First-principles data

| Formula | Case | Method | Remark | Initial-state oxygen 1s core-electron binding energy minus its mean value in the film without defects [eV] | Initial-state ΔBE(O 1s) vs. the same atom without the defect [eV] |
|---|---|---|---|---|---|
| low-density amorphous structure of InGaZnO4 at 5.24 grams per cubic centimetre | O atom (bonded to 1 In and 2 Ga; 3.15 Å from the defect) at an O vacancy holding one H (charge -1; as H on metal; the missing O was bonded to 2 Ga and 2 Zn; nearest metals Ga at 1.8 Å, Zn at 2.5 Å, Ga at 2.9 Å, In at 3.3 Å and Zn at 3.5 Å) | r2SCAN | not checked against measurements; a learned potential made the glass; it may ionize in a larger cell; metals trap two of the electrons, and in HSE06 such forms are almost never as stable as charge +1; includes a lasting rearrangement of the glass; without the cell's charged background, about 0.2 eV higher per unit of positive charge; with the core hole its sign may differ | 0.18 | -0.29 |